First-principles data

| crystal | case | theory | remark | result |
|---|---|---|---|---|
| polar orthorhombic Hf₀.₅Zr₀.₅O₂ (No. 29) with 3.12% of the anions replaced by N and 1.56% of the O sites vacant to balance charge | film orientation (001), biaxial strain -2%, alloy model: one Hf₁₆Zr₁₆O₆₁N₂ SQS, domain state: single, tensor axes: 1 = long axis, 3 = P direction from the fluorite reference | r²SCAN+rVV10 | functionals disagree widely | clamped-ion piezoelectric constant e33 0.65 C m⁻²; e33^int -1.22 C m⁻² |
| bare 4H polytype SiC(112̄0) | etch step SF6(g) → 4 F (each on 1 Si) + SF2 (on 1 C) (SF6 breaking its S-F bond), surface unit cell of 1.07 nm² | RPBE//r²SCAN+rVV10 | not checked against measurements; a spin crossing wasn't calculated | activation energy from the adsorbed state 0.24 eV; ΔETS (relative to the separated reactants) 0.44 eV; max_(i<j) (Ej − Ei) along the reaction path 0.44 eV |
| GeSe glass | reaction Ge-Se + NH3 → Ge-NH2 + H-Se of one molecule with one Ge-Se bond, for cleavage of one representative 2.4 Å bond between the attacked Ge, bound to 2 Se and 2 Ge, and the leaving Se, bridging 2 Ge at 96° | PBE0-D3(BJ) on r²SCAN+rVV10 geometries | barely checked against measurements; a learned potential made the glass; probably about 0.2 eV too low, to judge by coupled cluster on molecules; the highest of 2 saddles; the attacked bond doesn't fully break | barrier height ΔE‡ relative to the infinitely separated molecule and glass 1.84 eV |
| a-SiC:H with 42 at.% H (modeled as Si₄₀C₄₄H₆₀) | reaction Si-C + H2S → Si-SH + H-C of one molecule with one Si-C bond, mean from a sample of 3 typical bonds | r²SCAN+rVV10 | barely checked against measurements; the glass is a bond-switching model; probably about 0.2 eV too low, to judge by coupled cluster on molecules; many such bonds gave no path | barrier height ΔE‡ relative to the infinitely separated molecule and glass 3.17 eV; energy barrier relative to the most stable pre-reaction complex at the bond 2.93 eV |
| reaction of Al(C₂H₅)₂(OH) with H₂O to form Al(C₂H₅)(OH)₂ and C₂H₆ in the gas phase | - | ωB97X-D3(BJ) | - | internuclear separation of the reacting Al–C bond in the first reactant 1.95 Å; Mayer bond order (MBO) of the reactive Al–C bond in the first reactant 1.04; Hirshfeld partial charge on the Al atom of the first reactant 0.60 e; length of the reacting H–O bond in the second reactant 0.96 Å; second-reactant Mayer bond order for the H–O bond that undergoes reaction 1.00 |
| Er-doped polar orthorhombic HfO₂ (Pca2₁) with Er on 6.25% of cation sites and charge-compensating vacancies on 1.56% of O sites | (001) film, equibiaxial strain +2%, one SQS realization (Hf₃₀Er₂O₆₃), lowest unconstrained path found for polarization switching in 32 f.u. | HSE06 on r²SCAN+rVV10 geometries | the saddle is unconfirmed; 4f levels left out | calculated electronic band gap (at the transition state) 5.21 eV |
| aqueous conversion of [Y(HSO4)(H2O)8]²⁺ (tricapped trigonal prismatic, singlet, ligand bound by 1 sulfuryl O, protonated at sulfuryl O) to [Y(HSO4)(H2O)6]²⁺ (dodecahedral, singlet, ligand bound by 2 sulfuryl O, protonated at sulfuryl O) | balanced by liquid water; ligand, in any protonation state: sulfate | r²SCAN-D4/SMD//B3LYP-D4 with no outer waters | not checked against measurements | ΔG⦵ at 25 °C -0.1 kJ mol⁻¹ |
| reaction Rh(EtCp)(chd)* → Rh(cyclo[C(CHCH3)CHCHCHCH])(chd)* + H* on Rh(211) precovered with 7.9 NH per nm² | 1.78 nm² cell, chd: 1,3-cyclohexadiene | harmonic transition-state theory on rev-vdW-DF2 | this method missed its lab check on clean surfaces' barriers; may be too fast, as any rise to the separated fragments isn't counted | log10 of the rate constant of the forward reaction in s⁻¹ at 200 °C -2.5; log10 of the rate constant of the forward reaction in s⁻¹ at 300 °C 0.1; log10 of the rate constant of the forward reaction in s⁻¹ at 400 °C 1.9; decadic logarithm of the reactive sticking coefficient at 300 °C in the absence of blocking by the layer -9.0 |
| amorphous In-Ga-Zn oxide (In:Ga:Zn = 1:2:1) | In atom (neighbours O at 2.10, 2.12, 2.14, 2.22, 2.24 and 2.32 Å; nearest metal In at 3.07 Å; 2.73 Å from the defect) at interstitial H (charge +1; as a hydroxyl; nearest metals Zn at 2.4 Å, Ga at 2.4 Å, In at 2.6 Å, In at 2.6 Å and In at 2.7 Å) | r2SCAN | not checked against measurements; a learned potential made the glass; without the cell's charged background, about 0.2 eV higher per unit of positive charge; with the core hole its sign may differ | ΔEB(In 1s, initial state) with respect to the pristine-film In average 0.15 eV; change in the atom's initial-state In 1s binding energy on introducing the defect 0.46 eV |
| amorphous Ga-Zn mixed oxide with a molar Ga-to-Zn ratio of 2:1 | O atom (bonded to 2 Ga and 2 Zn; 3.08 Å from the defect) at an O vacancy with one H 3.6 Å away (charge -1; as H on metal; the missing O was bonded to 2 Ga and 1 Zn; the metals nearest to the vacant site are Ga at 1.5 Å, Ga at 1.6 Å, Zn at 2.1 Å, Ga at 3.2 Å and Ga at 3.2 Å) | HSE06 on r²SCAN geometries | such values missed their lab check; a learned potential made the glass; metals trap two of the electrons; includes a lasting rearrangement of the glass | ¹⁷O quadrupole coupling constant (C_Q) -3.10 MHz |
| diamond:Sb (Fd-3m host, 1.56% Sb occupancy of the C sites, 2.8×10²¹ dopants per cm³) | periodic dopants in the neutral charge state, lattice vectors of the r2SCAN-relaxed undoped host, spin-orbit effects omitted | HSE06 on r²SCAN geometries | this method missed its lab check | calculated Eg(charged) − Eg(neutral) for the undoped host with as many extra electrons in jellium -0.071 eV; electron optical effective mass (undoped host, same electron concentration, jellium background) 0.419 m_e; intraband plasma frequency of the pure host at equal electron doping with a homogeneous neutralizing background 3.02 eV |
| Si₂H₆/Si-terminated TaSi₂(101̄2) with an Br precoverage of 7.9 nm⁻² | 1.53 nm² surface supercell | rev-vdW-DF2 | this method missed its lab check on clean surfaces; the surface itself rearranges; it may split as it lands; an adsorbate has partly split; the layer has a lower arrangement that the search missed; may include a further rebuilding of the surface; it binds differently on the clean surface | change in E_ads with respect to the pristine surface (positive = less strongly bound) 1.10 eV |